Computed values

Compound, Symmetry, Case, Functional, Result, experiment
wurtzite MgTe, P6₃mc, -, DFT-r2SCAN, calculated energy band gap 3.16 eV, "band gap 3.49 eV (β, wurtzite, direct)"
alpha-SrSiO₃, -, -1.6% biaxial strain in the (100) plane, DFT-r2SCAN, calculated energy band gap 5.39 eV, -
intermetallic TiNbCu₃Al, Amm2, -, DFT-r2SCAN, "near-Fermi-level density of states (DOS, window half-width ≈ 0.2 eV) 0.728 states/eV per atom; directionally averaged bare plasma frequency 2.792 eV; ρ_0λ averaged over transport directions 17.95 10⁻¹⁶ Ω m²", -
rhombohedral graphite (C), -, -0.8% biaxial strain in the (0001) plane, DFT (LDA), strain energy 4.626 meV per atom; ⟨σ_∥⟩ (tension positive) -10.87 GPa, -
intermetallic YCuZn, Cmcm, -, DFT-PBEsol, bulk modulus 86 GPa, -
magnesium scandium nitride MgSc₃N, Pm3̄m, -, PET-OMAD-S (machine-learned potential), modulus of rigidity (Hill average) 60.45 GPa; Hill-averaged Young's modulus 149.3 GPa; elastic modulus C11 155.9 GPa; elastic modulus C12 62.93 GPa; elastic modulus C44 72.04 GPa; polycrystalline Poisson's ratio ν (Hill average) 0.235, -
Lu₂S₂Te, Immm, -, DFT-HSE06, calculated energy band gap 2.47 eV, -
Cu3Au-type PtCu₃, -, -, PBEsol+SOC, "near-Fermi-level density of states (DOS, window half-width ≈ 0.4 eV) 0.499 states/eV per atom", -